Calculated properties

Compound; Symmetry; Theory; Result
MgKBr2Cl; P2_1/m; r2SCAN+SOC; "magnitude of the valence-band spin splitting 0.00 meV; spin-splitting coefficient α_VB 0.00 eV Å; magnitude of the conduction-band spin splitting 0.00 meV; coefficient α of the linear-in-k spin splitting in the conduction band 0.00 eV Å"
ZrBa4As4; P4_2/nmc; r2SCAN+SOC; "magnitude of the valence-band spin splitting 0.00 meV; spin-splitting coefficient α_VB 0.00 eV Å; magnitude of the conduction-band spin splitting 0.00 meV; coefficient α of the linear-in-k spin splitting in the conduction band 0.00 eV Å"
AlVO4-type AlPO4; P-1; r2SCAN+SOC; "magnitude of the valence-band spin splitting 0.00 meV; spin-splitting coefficient α_VB 0.00 eV Å; magnitude of the conduction-band spin splitting 0.00 meV; coefficient α of the linear-in-k spin splitting in the conduction band 0.00 eV Å"
LuAgCs2Br6; Fm-3m; r2SCAN+SOC; "magnitude of the valence-band spin splitting 0.00 meV; spin-splitting coefficient α_VB 0.00 eV Å; magnitude of the conduction-band spin splitting 0.00 meV; coefficient α of the linear-in-k spin splitting in the conduction band 0.00 eV Å"
Zn2ScO2(PO4); C2/c; r2SCAN+SOC; "magnitude of the valence-band spin splitting 0.00 meV; spin-splitting coefficient α_VB 0.00 eV Å; magnitude of the conduction-band spin splitting 0.00 meV; coefficient α of the linear-in-k spin splitting in the conduction band 0.00 eV Å"
TlNaGeF6; P312; r2SCAN+SOC; "magnitude of the valence-band spin splitting 2 meV; magnitude of the conduction-band spin splitting 11 meV; coefficient α of the linear-in-k spin splitting in the conduction band 0.20 eV Å"
TiS2; P6_3mc; r2SCAN+SOC; "magnitude of the valence-band spin splitting 0.00 meV; magnitude of the conduction-band spin splitting 0.00 meV"
WLa2BaO7; P2_1/c; r2SCAN+SOC; "magnitude of the valence-band spin splitting 0.00 meV; spin-splitting coefficient α_VB 0.00 eV Å; magnitude of the conduction-band spin splitting 0.00 meV; coefficient α of the linear-in-k spin splitting in the conduction band 0.00 eV Å"
NaAgZn2Cl6; C2/c; r2SCAN+SOC; "magnitude of the valence-band spin splitting 0.00 meV; spin-splitting coefficient α_VB 0.00 eV Å; magnitude of the conduction-band spin splitting 0.00 meV; coefficient α of the linear-in-k spin splitting in the conduction band 0.00 eV Å"
AgCe2Na3Se6; C2/m; r2SCAN+SOC; "magnitude of the valence-band spin splitting 0.00 meV; spin-splitting coefficient α_VB 0.00 eV Å; magnitude of the conduction-band spin splitting 0.00 meV; coefficient α of the linear-in-k spin splitting in the conduction band 0.00 eV Å"
Sr2PtHfO6; Fm-3m; r2SCAN+SOC; "magnitude of the valence-band spin splitting 0.00 meV; spin-splitting coefficient α_VB 0.00 eV Å; magnitude of the conduction-band spin splitting 0.00 meV; coefficient α of the linear-in-k spin splitting in the conduction band 0.00 eV Å"
Rh2SrP2; P3_221; r2SCAN+SOC; "magnitude of the valence-band spin splitting 11 meV; magnitude of the conduction-band spin splitting 13 meV; coefficient α of the linear-in-k spin splitting in the conduction band 0.29 eV Å"
PaPb2Tl3S6; C2/m; r2SCAN+SOC; "magnitude of the valence-band spin splitting 0.00 meV; spin-splitting coefficient α_VB 0.00 eV Å; magnitude of the conduction-band spin splitting 0.00 meV; coefficient α of the linear-in-k spin splitting in the conduction band 0.00 eV Å"
HgZn3O4; Pmn21; r2SCAN+SOC; "magnitude of the valence-band spin splitting 2 meV; spin-splitting coefficient α_VB 0.41 eV Å; magnitude of the conduction-band spin splitting 1 meV; coefficient α of the linear-in-k spin splitting in the conduction band 0.18 eV Å"
CdBa2O2I2; C2/m; r2SCAN+SOC; "magnitude of the valence-band spin splitting 0.00 meV; spin-splitting coefficient α_VB 0.00 eV Å; magnitude of the conduction-band spin splitting 0.00 meV; coefficient α of the linear-in-k spin splitting in the conduction band 0.00 eV Å"
RbGeON; Pca2_1; r2SCAN+SOC; "magnitude of the valence-band spin splitting 4 meV; magnitude of the conduction-band spin splitting 0.00 meV"
CsRb2CuO2; I4/mmm; r2SCAN+SOC; "magnitude of the valence-band spin splitting 0.00 meV; spin-splitting coefficient α_VB 0.00 eV Å; magnitude of the conduction-band spin splitting 0.00 meV; coefficient α of the linear-in-k spin splitting in the conduction band 0.00 eV Å"
TiThBa2S6; C2/m; r2SCAN+SOC; "magnitude of the valence-band spin splitting 0.00 meV; spin-splitting coefficient α_VB 0.00 eV Å; magnitude of the conduction-band spin splitting 0.00 meV; coefficient α of the linear-in-k spin splitting in the conduction band 0.00 eV Å"
SnOHCl; C2/m; r2SCAN+SOC; "magnitude of the valence-band spin splitting 0.00 meV; spin-splitting coefficient α_VB 0.00 eV Å; magnitude of the conduction-band spin splitting 0.00 meV; coefficient α of the linear-in-k spin splitting in the conduction band 0.00 eV Å"
SrBa2Sb2; P2_1/c; r2SCAN+SOC; "magnitude of the valence-band spin splitting 0.00 meV; spin-splitting coefficient α_VB 0.00 eV Å; magnitude of the conduction-band spin splitting 0.00 meV; coefficient α of the linear-in-k spin splitting in the conduction band 0.00 eV Å"
C11H14N2OS; P-1; r2SCAN+SOC; "magnitude of the valence-band spin splitting 0.00 meV; spin-splitting coefficient α_VB 0.00 eV Å; magnitude of the conduction-band spin splitting 0.00 meV; coefficient α of the linear-in-k spin splitting in the conduction band 0.00 eV Å"
ZnLaKS3; Pnma; r2SCAN+SOC; "magnitude of the valence-band spin splitting 0.00 meV; spin-splitting coefficient α_VB 0.00 eV Å; magnitude of the conduction-band spin splitting 0.00 meV; coefficient α of the linear-in-k spin splitting in the conduction band 0.00 eV Å"
BiK3As6Se12; P-3; r2SCAN+SOC; "magnitude of the valence-band spin splitting 0.00 meV; spin-splitting coefficient α_VB 0.00 eV Å; magnitude of the conduction-band spin splitting 0.00 meV; coefficient α of the linear-in-k spin splitting in the conduction band 0.00 eV Å"
CaAlCl5; C2/c; r2SCAN+SOC; "magnitude of the valence-band spin splitting 0.00 meV; spin-splitting coefficient α_VB 0.00 eV Å; magnitude of the conduction-band spin splitting 0.00 meV; coefficient α of the linear-in-k spin splitting in the conduction band 0.00 eV Å"